First-principles data

Task: estimate the r2SCAN result for monoclinic MoTaAs3 (space group No. 12).
Answer: formation energy per atom -0.34 eV/atom

Task: estimate the BEEF-vdW result for Al at the Sn position (Al_{Sn}) in L12 Ni3Sn (1 out of 8).
Answer: substitution energy -0.78 eV

Task: estimate the HSE06+D3(BJ) result for a neutral Se vacancy (site 2 of 4) in Hf3ZrS2Se6 (space group Cm) (36-atom cell, from the pure elements) (remark: doubtful: it includes the strain energy of another functional's geometry).
Answer: formation energy E_f 4.09 eV

Task: estimate the r2SCAN result for In at the Zn position (In_{Zn}) in tetragonal Ir2Zn2Ga (space group No. 127) (1 out of 12).
Answer: DOS near E_F (about ±0.4 eV) 0.283 states/eV per atom